Computed values

DFT (LDA) run on anatase polymorph of TiO2 with substitution of 1 Ti by In and 1 O by Cl in every 8 formula units, lowest arrangement found, stress-free, space group P1, the ideal anatase cell's axes a ≤ b (remark: the same calculation in r2SCAN+rVV10 missed its lab check; functionals give different forms of the anatase cell; functionals disagree on how polar it is; the cell is polar, so this may be a frozen ferroelectric's response; one mode may be slightly unstable) finished: soft-mode frequency along c = 279 cm-1, soft-mode share of the ionic permittivity along c = 0.11